DFT results

crystal & symmetry & system & theory & d$_{min}$(Ba–Sb), q = +1 [Å] & Ba dopant offset from the lattice site at q = +1 [Å] & d$_{min}$(Ba–As), q = 0 [Å] & Ba dopant offset from the lattice site at q = 0 [Å] & d$_{min}$(Ba–As), q = -1 [Å] & Ba dopant offset from the lattice site at q = -1 [Å] \\
\hline
Al$_{2}$AsSb & P$\bar{4}$m2 & Ba$_{\mathrm{Al}}$ center, an ordered alloy & HSE & 3.13 & 1.10 & 3.01 & 0.80 & 3.01 & 0.89 \\